compound; symmetry; functional; lowest volume plasmon energy Ep [eV]
ordered CoGa0.5Al0.5; P4/mmm; r2SCAN; 19.06